compound, case, theory, remark, "infrared intensity lost (per cell, as that of one line of the same height) [km/mol]"
low-cristobalite SiO2(101) (single-silanol coverage: 4.9 nm⁻²), "loss peak (mostly the O-H stretch of hydrogen-bonded OH bonded to Si; the lower in wavenumber of 2 such) in the infrared difference spectrum (after less before, reacting groups only, field normal to the surface, 20 cm-1 line width) of the step Hf-O-H* + GaMe3 → Hf-O-GaMe2* + CH4 (earlier: HfCl4 binds at O-H and loses Cl as HCl, then H2O replaces the grafted group's Cl with OH, releasing HCl (three times)), slab model with a cell area of 1.6 nm²", r2SCAN+rVV10, not checked against measurements; the product may have lower forms, 67